Computed values

We ran HSE06@PBE on HfSiC2 in R3m (+2.25% biaxial strain in the (0001) plane, other dimensions held) and found that its calculated E_g is 2.13 eV.